DFT results

An In atom (with a share of the trapped electrons; neighbours O at 2.06, 2.15 and 2.23 Å; nearest metal Ga at 2.57 Å; 3.79 Å from the defect) at interstitial H (charge -1; as a hydroxyl; nearest metals Zn at 2.6 Å, Zn at 2.7 Å, Zn at 2.8 Å, In at 2.9 Å and In at 3.3 Å) in a-InGaZnO4 model prepared by cooling at 270 K/ps was studied in LAK on r2SCAN geometries (remark: such values missed their lab check, which had only other elements; a learned potential made the glass; metals trap two of the electrons, and in HSE06 such forms are almost never as stable as charge +1; includes a lasting rearrangement of the glass), where its ¹¹⁵In C_Q equals -359 MHz and its quadrupolar asymmetry equals 0.32.